First-principles data

Sc3In2AgSe8 in R3m by MACE-MPA-0 (machine-learned potential) (remark: without LO-TO splitting) → ω_max(Γ) 256 cm⁻¹
BeCd3S2Se2 in R3m, under biaxial strain of -0.5% in the (10-10) plane by r²SCAN (remark: without LO-TO splitting) → ω_max(Γ) 596 cm⁻¹
Al2InGa2As5 in Cm, -2.4% biaxial strain in the (010) plane by GGA-PBEsol (remark: without LO-TO splitting) → ω_max(Γ) 370 cm⁻¹
AlBN2 in P-4m2, +1.5% biaxial strain in the (110) plane by PET-MAD-S 1.6 (machine-learned potential) (remark: without LO-TO splitting) → ω_max(Γ) 944 cm⁻¹